Computed values

## TiSnSe₄ (space group P3m1)
rVV10 results
lattice parameter a: 3.769 angstrom
lattice constant c: 12.29 angstrom

## Mo, (110) film, about 9 Å thick
LDA results
lattice parameter a: 3.115 angstrom
unit-cell edge length b: 4.406 angstrom
average nearest-neighbor distance: 2.613 angstrom
z_max − z_min of the atomic positions: 6.404 angstrom

## BiTaN₂S (space group P6̄m2), Pb incorporated on the Bi sublattice (Pb_Bi), 16.7% Pb doping
r2SCAN results
lattice parameter a: 3.598 angstrom
lattice constant c: 13.99 angstrom
average distance from the impurity site to the 3 nearest atoms: 2.516 angstrom
relative change in volume per atom: 0.326 %

## Sb2Te3 (space group Immm)
PBEsol results
lattice parameter a: 4.303 angstrom
unit-cell edge length b: 6.238 angstrom
lattice constant c: 22.79 angstrom
theoretical density: 6.799 g cm⁻³
average nearest-neighbor distance: 3.068 angstrom
minimum nearest-neighbour distance: 3.026 angstrom
measured: Sb2Te3 (R-3m): density = 6.57 g/cm³

## Cd2ZnS2Se (space group I-4m2)
PBEsol results
lattice parameter a: 4.050 angstrom
lattice constant c: 17.44 angstrom
theoretical density: 5.032 g cm⁻³
average nearest-neighbor distance: 2.455 angstrom
minimum nearest-neighbour distance: 2.360 angstrom

## BeCdHgSe₃ (space group P3m1), Au incorporated on the Hg sublattice (Au_Hg), site fraction 1/4
r2SCAN results
lattice parameter a: 4.043 angstrom
lattice constant c: 10.39 angstrom
average distance from the impurity site to the 4 nearest atoms: 2.572 angstrom
relative change in volume per atom: -1.716 %

## ordered InSe₀.₅S₀.₅ (space group P6̄m2)
PBE+D3(BJ) results
lattice parameter a: 3.955 angstrom
lattice constant c: 16.48 angstrom

## ScInO3 (space group R32)
PBEsol results
lattice parameter a: 5.408 angstrom
lattice constant c: 14.47 angstrom
theoretical density: 5.649 g cm⁻³
average nearest-neighbor distance: 2.096 angstrom
average distance from In to its 6 nearest neighbors: 2.196 angstrom

## Ga₂Al₂SbAs₃ (space group P4̄m2), Ge incorporated on the Sb sublattice (Ge_Sb), site fraction 1/4
PBEsol results
lattice parameter a: 4.067 angstrom
lattice constant c: 11.68 angstrom
average distance from the impurity site to the 4 nearest atoms: 2.484 angstrom
relative change in volume per atom: -1.291 %

## HfTiCSi (space group Pmc21)
PBE results
lattice parameter a: 3.332 angstrom
unit-cell edge length b: 4.812 angstrom
lattice constant c: 6.645 angstrom
theoretical density: 8.308 g cm⁻³
average nearest-neighbor distance: 2.250 angstrom
minimum nearest-neighbour distance: 2.076 angstrom

## Li₃As (space group P6/mmm)
PBE results
lattice parameter a: 4.534 angstrom
lattice constant c: 4.930 angstrom
theoretical density: 1.811 g cm⁻³
average nearest-neighbor distance: 2.542 angstrom
minimum nearest-neighbour distance: 2.465 angstrom
measured: Li3As (hexagonal, P63/mmc): density = 2.42 g/cm³ (calculated from crystal structure)

## Mg (space group Fm-3m), Ga substituting for Mg, 1 in 27
r2SCAN results
lattice parameter a: 4.461 angstrom
average distance from the impurity site to the 12 nearest atoms: 3.109 angstrom
relative change in volume per atom: -1.443 %

## A15 Mo₃Ga (space group Pm3̄n), Si incorporated on the Ga sublattice (Si_Ga), site fraction 1/8
r2SCAN results
lattice parameter a: 4.938 angstrom
average distance from the impurity site to the 12 nearest atoms: 2.742 angstrom
relative change in volume per atom: -0.434 %

## TaNbO₅ (space group P2₁/m)
PBEsol results
lattice parameter a: 3.909 angstrom
unit-cell edge length b: 3.829 angstrom
lattice constant c: 12.93 angstrom
theoretical density: 6.071 g cm⁻³
average nearest-neighbor distance: 1.880 angstrom
conventional unit cell angle β: 90.52 deg

## Zn₂Al₅ (space group C2/m)
PBE results
lattice parameter a: 9.628 angstrom
unit-cell edge length b: 2.850 angstrom
lattice constant c: 8.356 angstrom

## MgPbO₂ (space group P4mm)
PBE+D3(BJ) results
lattice parameter a: 3.998 angstrom
lattice constant c: 4.198 angstrom